Calculated properties

With LAK on r2SCAN geometries, we obtain for an H atom (neighbours Zn at 1.76 Å (which has 3 O), In at 1.91 Å (5 O), In at 2.01 Å (5 O); nearest O at 2.49 and 2.57 Å) at an O vacancy holding one H (charge -1; as H on metal; the missing O was bonded to 2 In and 1 Zn; nearest metals In at 1.6 Å, In at 2.1 Å, In at 2.2 Å, Zn at 2.6 Å and Zn at 3.1 Å) in amorphous In-Ga-Zn-O (In:Ga:Zn = 3:1:1) (remark: such values missed their lab check, which had only other elements; a learned potential made the glass; it may ionize in a larger cell; metals trap two of the electrons, and in HSE06 such forms are almost never as stable as charge +1) a quadrupole coupling C_Q of ²H of -0.049 MHz and a field-gradient asymmetry η of 0.14.

Calculations on an H atom (neighbours Ga at 1.58 Å (which has 3 O), In at 2.28 Å (5 O); nearest O at 2.66 and 2.66 Å) at an O vacancy holding two H (charge 0; as two H on metals; the missing O was bonded to 1 In and 2 Ga; nearest metals Ga at 1.6 Å, In at 2.2 Å, Ga at 2.5 Å, Zn at 2.9 Å and Ga at 3.6 Å) in low-density a-InGaZnO4 (ρ = 5.53 g/cm³) with LAK on r2SCAN geometries (remark: such values missed their lab check, which had only other elements; a learned potential made the glass) yield a quadrupole coupling C_Q of ²H of 0.073 MHz and a field-gradient asymmetry η of 0.16.

Calculations on an H atom (neighbours Ga at 1.54 Å (which has 3 O), Zn at 2.07 Å (3 O); nearest O at 2.51 and 2.60 Å) at an O vacancy holding two H (charge 0; as two H on metals; the missing O was bonded to 1 In, 1 Ga and 2 Zn; nearest metals Zn at 1.7 Å, Ga at 1.9 Å, Zn at 2.3 Å, In at 2.4 Å and Zn at 3.5 Å) in amorphous In-Ga-Zn oxide (In:Ga:Zn = 1:3:2) with LAK on r2SCAN geometries (remark: such values missed their lab check, which had only other elements; a learned potential made the glass) yield a quadrupole coupling C_Q of ²H of 0.084 MHz and a field-gradient asymmetry η of 0.16.

With HSE06 on r2SCAN geometries, we obtain for an H atom (of a hydroxyl; nearest O at 0.979 and 1.95 Å; its O has Zn at 2.01 Å (which has 4 O), Zn at 2.02 Å (4 O), Zn at 2.04 Å (4 O)) at interstitial H (charge +1; as a hydroxyl; nearest metals Zn at 2.5 Å, Zn at 2.5 Å, In at 2.7 Å, Zn at 2.7 Å and In at 3.0 Å) in amorphous In-Ga-Zn-O (In:Ga:Zn = 2:1:3) (remark: such values missed their lab check, which had only other elements; a learned potential made the glass) a quadrupole coupling C_Q of ²H of 0.253 MHz and a field-gradient asymmetry η of 0.02.

With r²SCAN, we obtain for an H atom (neighbours Ga at 1.64 Å (which has 3 O), In at 2.02 Å (5 O); nearest O at 2.52 and 2.60 Å; H at 2.21 Å) at an O vacancy holding two H (charge 0; as two H on metals; the missing O was bonded to 1 In and 2 Ga; nearest metals Ga at 1.9 Å, Ga at 2.0 Å, In at 2.2 Å, In at 3.5 Å and Ga at 3.7 Å) in In-Ga-O in the amorphous phase (In:Ga at. ratio 1:1) (remark: such values missed their lab check, which had only other elements; a learned potential made the glass) a quadrupole coupling C_Q of ²H of 0.081 MHz and a field-gradient asymmetry η of 0.08.

Calculations on an H atom (of a hydroxyl; nearest O at 0.970 and 2.32 Å; its O has Ga at 1.90 Å (which has 4 O), Ga at 2.15 Å (5 O)) at interstitial H (charge +1; as a hydroxyl; nearest metals Ga at 2.4 Å, Ga at 2.6 Å, Ga at 2.6 Å, Ga at 3.1 Å and Ga at 3.4 Å) in non-crystalline Ga2O3 with LAK on r2SCAN geometries (remark: such values missed their lab check, which had only other elements; a learned potential made the glass; includes a lasting rearrangement of the glass) yield a quadrupole coupling C_Q of ²H of 0.287 MHz and a field-gradient asymmetry η of 0.07.

With HSE06 on r2SCAN geometries, we obtain for an H atom (neighbours Ga at 1.52 Å (which has 3 O); nearest O at 2.15 and 2.50 Å) at an O vacancy holding one H (charge -1; as H on metal; the missing O was bonded to 2 In and 2 Ga; nearest metals In at 1.5 Å, Zn at 1.7 Å, In at 2.3 Å, Ga at 2.8 Å and Ga at 3.7 Å) in amorphous In-Ga-Zn-O (In:Ga:Zn = 4:2:3) (remark: such values missed their lab check, which had only other elements; a learned potential made the glass; metals trap two of the electrons, and in HSE06 such forms are almost never as stable as charge +1) a quadrupole coupling C_Q of ²H of 0.087 MHz and a field-gradient asymmetry η of 0.00.

With LAK on r2SCAN geometries, we obtain for an H atom (of a hydroxyl; nearest O at 0.976 and 2.23 Å; its O has Ga at 1.96 Å (which has 5 O), In at 2.37 Å (5 O), In at 2.40 Å (6 O)) at interstitial H (charge +1; as a hydroxyl; nearest metals Ga at 2.4 Å, In at 2.6 Å, In at 2.7 Å, In at 3.0 Å and Ga at 3.3 Å) in amorphous In-Ga-Zn oxide (In:Ga:Zn = 2:2:1) (remark: such values missed their lab check, which had only other elements; a learned potential made the glass; includes a lasting rearrangement of the glass) a quadrupole coupling C_Q of ²H of 0.266 MHz and a field-gradient asymmetry η of 0.05.

With r²SCAN, we obtain for an H atom (neighbours In at 1.92 Å (which has 4 O), In at 2.02 Å (5 O); nearest O at 2.69 and 2.95 Å) at an O vacancy holding one H (charge +1; as H on metal; the missing O was bonded to 3 In and 1 Ga; nearest metals In at 2.1 Å, In at 2.4 Å, In at 2.5 Å, Ga at 3.2 Å and Ga at 3.4 Å) in In-Ga-O in the amorphous phase (In:Ga at. ratio 3:1) (remark: such values missed their lab check, which had only other elements; a learned potential made the glass; includes a lasting rearrangement of the glass; the sign means little, as η is near 1) a quadrupole coupling C_Q of ²H of -0.031 MHz and a field-gradient asymmetry η of 0.90.

Calculations on an H atom (neighbours In at 1.80 Å (which has 4 O); nearest O at 2.52 and 2.69 Å) at an O vacancy holding one H (charge +1; as H on metal; the missing O was bonded to 3 In and 1 Zn; nearest metals In at 1.9 Å, In at 2.5 Å, Zn at 2.6 Å, In at 2.7 Å and In at 3.3 Å) in amorphous In-Ga-Zn-O (In:Ga:Zn = 2:1:1) with LAK on r2SCAN geometries (remark: such values missed their lab check, which had only other elements; a learned potential made the glass; includes a lasting rearrangement of the glass) yield a quadrupole coupling C_Q of ²H of 0.045 MHz and a field-gradient asymmetry η of 0.42.

Calculations on an H atom (neighbours Zn at 1.69 Å (which has 3 O), Zn at 1.84 Å (4 O), In at 2.20 Å (5 O); nearest O at 2.67 and 2.69 Å) at interstitial H (charge -1; as H on metal; nearest metals Zn at 1.7 Å, Zn at 1.8 Å, In at 2.2 Å, Zn at 3.3 Å and Zn at 3.3 Å) in In-Zn-O in the amorphous phase (In:Zn at. ratio 1:1) with HSE06 on r2SCAN geometries (remark: such values missed their lab check, which had only other elements; a learned potential made the glass; usually not the lowest form at this charge; includes a lasting rearrangement of the glass) yield a quadrupole coupling C_Q of ²H of 0.050 MHz and a field-gradient asymmetry η of 0.57.

Calculations on an H atom (neighbours In at 1.83 Å (which has 4 O), Ga at 2.08 Å (4 O); nearest O at 2.44 and 2.71 Å) at an O vacancy holding one H (charge +1; as H on metal; the missing O was bonded to 1 In and 3 Ga; nearest metals Ga at 2.1 Å, Ga at 2.1 Å, In at 2.2 Å, Ga at 2.4 Å and Ga at 3.2 Å) in In-Ga-O in the amorphous phase (In:Ga at. ratio 1:2) with r²SCAN (remark: such values missed their lab check, which had only other elements; a learned potential made the glass) yield a quadrupole coupling C_Q of ²H of 0.051 MHz and a field-gradient asymmetry η of 0.20.